DFT results

Crystal  Space group  Functional  Calculated band gap [eV]
CH4N2Se  P4/nmm  HSE06+D3  4.8
ZrMo3S7Te  Pm, monoclinic  optPBE-vdW  0.0